Simulation summary

Y4In2O9 (Cm) by LDA (remark: doubtful) -> reciprocal of the direction-averaged inverse hole effective mass 2.148 mₑ
Sc4NiPt3Sb4 (P-43m) by PBEsol -> reciprocal of the direction-averaged inverse hole effective mass 0.269 mₑ, shear modulus (VRH average) 61.62 GPa, isotropic Young's modulus in the Voigt–Reuss–Hill (VRH) scheme 158.3 GPa, maximum phonon frequency at Γ (simulation cell) 265.4 1/cm, ScPtSb–ScNiSb mixing energy (F-43m endmembers as reference) 9.931 meV atom⁻¹, Poisson's ratio (Hill) 0.284
Cs2KAu3Br6 (C2/m) by PBEsol (remark: doubtful) -> reciprocal of the direction-averaged inverse hole effective mass 1.819 mₑ
Cu2TeI6 (R-3) by r²SCAN+D3(BJ) (remark: doubtful) -> reciprocal of the direction-averaged inverse hole effective mass 0.651 mₑ